## low-density amorphous InGaZnO4 (5.24 g/cm³), Zn atom (bonded to 4 O at 1.87 to 2.14 Å), defect-free quenched configuration #3
r2SCAN with semicore states results
remark: such values missed their lab check; a learned potential made the glass
zinc-67 quadrupolar coupling C_Q: 30.2 MHz